Calculated properties

| Crystal | Space group | System | observed | Functional | Remark | Result |
|---|---|---|---|---|---|---|
| ZnCdAl2As2O2 | P21 | - | - | LDA | - | volume 17.0 Å³ per atom |
| Hf3SeS4Te | No. 1 | - | - | PET-OMat-S+D3(BJ) (machine-learned potential) | - | energy of formation -1.49 eV per atom |
| GaCu2BS4 | No. 82 | [100] axis strained uniaxially by +4.5% | - | PET-OMAD-S+D3(BJ) (machine-learned potential) | - | lowest optical phonon at the zone centre (negative if imaginary) 79.74 cm⁻¹ |
| Mg5ZnO6 | R32 | -0.5% biaxial strain in the (0001) plane | - | r2SCAN | - | calculated smallest direct gap 3.498 eV |
| LuCsO2 | No. 194 | - | - | r2SCAN | - | calculated smallest direct gap 3.358 eV |
| Hf3Se5Te | No. 156 | - | - | r²SCAN+D3(BJ) | - | volume 26.1 Å³ per atom |
| AlNaS2 | No. 15 | - | - | PBEsol | doubtful | hole mass (harmonic mean over directions) 0.706 m_e |
| RuTaLiGe | No. 216 | - | - | PBEsol | - | lowest optical phonon at the zone centre (negative if imaginary) 175.4 cm⁻¹; mean electronic relative permittivity 21.62; mean lattice thermal conductivity at 300 K 21.83 W/(m K); mean lattice thermal conductivity at 300 K with a single isotope of each element 24.07 W/(m K); long-wavelength refractive index (mean over directions) 4.650; birefringence (extraordinary less ordinary index) 0.000 |
| Sc2Se | No. 186 | - | - | r2SCAN | - | volume 22.7 Å³ per atom |
| TiNbAl2 | P4/mmm | - | - | LAK | - | energy of formation -0.46 eV per atom |
| Ag2CuSiS4 | I-4 | - | - | LDA | - | density of states within about 0.2 eV of the Fermi level 0.716 states/eV per atom |
| IrLiCs2O6 | No. 225 | - | - | r2SCAN | - | energy of formation -1.09 eV per atom |
| W2CSi | Pmn21 | - | - | MACE-MPA-0 (machine-learned potential) | - | energy of formation 0.06 eV per atom |
| tetrarooseveltite (bismuth(III) arsenate) | - | - | BiAsO4 (phase not stated): formation enthalpy -795.21 kJ/mol (298.15 K) | SevenNet-l3i5 (machine-learned potential) | - | energy of formation -1.30 eV per atom |
| Al2RhRu2Ti | No. 65 | [010] axis strained uniaxially by +2.4% | - | LDA | - | density of states within about 0.2 eV of the Fermi level 0.416 states/eV per atom |
| Cu3Pt | No. 12 | - | - | r2SCAN | - | density of states within about 0.2 eV of the Fermi level 0.336 states/eV per atom; mean Fermi velocity 7.234 10⁵ m/s |
| InCuAgSc | No. 216 | (001) in-plane biaxial strain of +2% | - | PBEsol | - | lowest optical phonon at the zone centre (negative if imaginary) 101.7 cm⁻¹ |
| ZrLi2Na2O4 | No. 12 | - | - | PBEsol | - | mean electron mass 0.60 electron masses |
| Al2GaSb3 | No. 71 | - | - | r2SCAN | - | density 5.864 g/cm³; mean distance to the nearest neighbour 2.841 Å; lattice constant a 3.300 Å; lattice constant b 5.680 Å; lattice constant c 14.78 Å; mean distance from the Sb site to its 6 nearest neighbours 2.923 Å |
| ZrSc2CaO6 | No. 148 | - | - | HSE06 | doubtful: it includes the strain energy of another functional's geometry | energy of formation -3.53 eV per atom |
| ordered CsCdBr0.5Cl2.5 | No. 8 | - | - | PET-MAD-S 1.6 (machine-learned potential) | - | shear modulus (Hill average) 10.68 GPa; Young's modulus (Hill average) 28.32 GPa; Poisson's ratio (Hill average) 0.326; longitudinal speed of sound in a polycrystal 3.162 km/s; transverse speed of sound in a polycrystal 1.606 km/s; elastic Debye temperature 172.5 K |
| Sc2InAlN4 | Cmmm | - | - | SevenNet-0 (machine-learned potential) | - | bulk modulus 208 GPa |
| AlIn2PTe3 | No. 8 | - | - | PBEsol | doubtful: differences from other cells or methods may come from unequal k-meshes, smearings or other settings | highest zone-centre vibration of the computed cell 365.0 cm⁻¹ |
| InLiKCsCl6 | No. 156 | - | - | PBEsol | - | mean electron mass 0.63 electron masses |
| ordered Ga0.2Al0.8N | No. 87 | - | - | PBEsol | - | static permittivity 22.1 |
| RbHI2 | No. 140 | - | - | r2SCAN | - | lowest optical phonon at the zone centre (negative if imaginary) 23.15 cm⁻¹; mean electronic relative permittivity 3.178; long-wavelength refractive index (mean over directions) 1.783; birefringence (extraordinary less ordinary index) -0.246 |
| TlK2I3 | No. 71 | - | - | PBEsol | - | mean electronic relative permittivity 3.848; long-wavelength refractive index (mean over directions) 1.962 |
| CrBa2O4 | No. 139 | cell parameters taken from Ba2MoO4 | - | PBEsol | without LO-TO splitting | top optical phonon 467 cm⁻¹ |
| Si5C | No. 156 | - | - | GFN1-xTB (tight binding) | - | lowest optical phonon at the zone centre (negative if imaginary) 94.99 cm⁻¹ |
| Al2ZnMo | No. 119 | - | - | HSE06 | - | volume 14.5 Å³ per atom |
| Al6P2AsSb3 | P3m1 | - | - | PET-OMat-S (machine-learned potential) | - | shear modulus (Hill average) 32.38 GPa; Young's modulus (Hill average) 82.15 GPa; elastic constant C11 104.3 GPa; elastic constant C12 35.79 GPa; elastic constant C13 32.95 GPa; elastic constant C33 121.2 GPa |
| K2Na2PbO4 | C2/m | - | - | RPA@r²SCAN | - | energy of formation -1.41 eV per atom |